DFT results

| Compound | Symmetry | Case | Theory | Result |
|---|---|---|---|---|
| triclinic ZnCdGe₂P₃As | P1, #1 | using the ZnCdSi₂P₃As cell parameters | r2SCAN | average nearest-neighbor distance ⟨d_NN⟩ 2.336 Å; ⟨d⟩ from the Ge site to its 4 NNs 2.326 Å |
| BeTe | F-43m | +6.75% shear strain between [110] and [001] | r2SCAN | average nearest-neighbor distance ⟨d_NN⟩ 2.409 Å; shortest bond length from Be to its first coordination sphere 2.409 Å; largest Be–ligand distance in the first coordination shell 2.497 Å |
| hexagonal Nb₃CoAl₃Ga₂ | P-62m, #189 | using the Nb₃CoAl₃Si₂ cell parameters | r2SCAN | average nearest-neighbor distance ⟨d_NN⟩ 2.476 Å; ⟨d⟩ from the Ga site to its 9 NNs 2.629 Å |
| tetragonal InSb | P4/nmm, #129 | using the InBi cell parameters | r2SCAN+D3(BJ) | average nearest-neighbor distance ⟨d_NN⟩ 2.987 Å; ⟨d⟩ from the Sb site to its 4 NNs 2.987 Å |
| tetragonal CdSc₂S₄ | P-42m, #111 | using the CdAl₂S₄ cell parameters | r2SCAN | average nearest-neighbor distance ⟨d_NN⟩ 2.409 Å; ⟨d⟩ from the Sc site to its 4 NNs 2.398 Å |
| rhombohedral Pb₂TeBr₂ | R-3m, #166 | using the Pb₂TeI₂ cell parameters | r2SCAN+rVV10 | average nearest-neighbor distance ⟨d_NN⟩ 3.115 Å; ⟨d⟩ from the Br site to its 3 NNs 3.076 Å |
| rhombohedral Mn₄SSeTe₂ | R3m, #160 | using the Zn₄SSeTe₂ cell parameters | PBEsol | average nearest-neighbor distance ⟨d_NN⟩ 2.465 Å; ⟨d⟩ from the Mn site to its 4 NNs 2.521 Å |
| Ruddlesden-Popper Sr₂TiO₄ | - | +1.5% shear, axes [001] and [110] | r2SCAN | average nearest-neighbor distance ⟨d_NN⟩ 2.113 Å; shortest bond length from Ti to its first coordination sphere 1.947 Å; largest Ti–ligand distance in the first coordination shell 1.991 Å |